DFT results

Task: estimate the DFT (PBEsol) result for Sn3S2Se (P-3m1, no. 164).
Answer: VRH shear modulus G 30.53 GPa, E_VRH 78.05 GPa, C11 98.47 GPa, C12 30.34 GPa, C13 47.56 GPa and C33 79.61 GPa